DFT results

Compound & Case & Theory & Remark & ¹⁷O quadrupole coupling C_Q (eQV_zz/h) [MHz] \\
\hline
amorphous InGaZnO4 & O atom (bonded to 3 In and 1 Ga; 3.40 Å from the defect) at an O vacancy (charge 0; the missing O was bonded to 1 In, 1 Ga and 1 Zn; nearest metals In at 1.8 Å, Zn at 1.9 Å, Ga at 2.3 Å, In at 2.9 Å and In at 3.5 Å) & LAK on r2SCAN geometries & such values missed their lab check; a learned potential made the glass & 3.20 \\